With r2SCAN, we obtain for an O atom (neighbours Zn at 1.84 Å (which has 4 O), Ga at 1.92 Å (4 O), In at 2.08 Å (5 O); 3.6 Å from the defect) at interstitial H (charge -1; as H on metal; nearest metals Ga at 1.7 Å, In at 2.0 Å, In at 2.4 Å, In at 3.2 Å and Ga at 3.4 Å) in amorphous InGaZnO4 of low density (4.75 g/cm³) (remark: such values missed their lab check; a learned potential made the glass; usually not the lowest form at this charge) an oxygen-17 quadrupolar coupling C_Q of 3.63 MHz and an electric field gradient asymmetry parameter of 0.15.